Simulation summary

LaRhSeO6 (P312) by DFT-r2SCAN => energy of formation -1.7 eV per atom
Rb2SnI2Br4 (I4/m) by r2SCAN+rVV10 => density-of-states mass of the electrons 0.42 mₑ, electron mass in the lightest direction 0.32 mₑ, electron mass in the heaviest direction 0.52 mₑ, electrons' distance to the next band at their edge 3.79 eV, density-of-states mass of the holes 4.45 mₑ, hole mass in the lightest direction 0.80 mₑ
MgRh2Ge (Fm-3m) by DFT-r2SCAN => phonon-limited resistivity at 300 K along the best direction in r2SCAN 9.64 μΩ cm
NiSnS2Br2 (R-3m) by DFT-HSE06 => calculated least direct gap 2.63 eV
Li6O2(O2) (C2/m) by DFT-r2SCAN => bulk modulus 81 GPa
Ca8Si19O40F12 (P2) by DFT-r2SCAN => static permittivity 5
Li2MgSiS4 (Pna2_1) by DFT-r2SCAN => density 1.98 g/cm³, energy above competing phases -8 meV/atom, cohesive energy 4.01 eV/atom
Na2LiAlH6 (Fm-3m) by r2SCAN+rVV10 => net moment 0.0 μB per atom
RbBS2 (R3m) by r2SCAN, static, by perturbation theory => powder's static d 6.32 pm/V, static d for like polarisations in the best direction 9.14 pm/V
CsAlTiO4 (I-4) by r2SCAN+rVV10 => density 3.29 g/cm³, energy above competing phases 16 meV/atom, cohesive energy 6.06 eV/atom
Sr2Rh4IrB4 (Fmmm) by linear response in r2SCAN => electron-phonon coupling λ 0.58
LiBaP (P-6m2) by a relaxation time of 10 fs in r2SCAN with spin-orbit coupling => peak power factor with electrons at 600 K for 10 fs 63.1 μW/(cm K²), peak power factor with holes at 600 K for 10 fs 20.8 μW/(cm K²)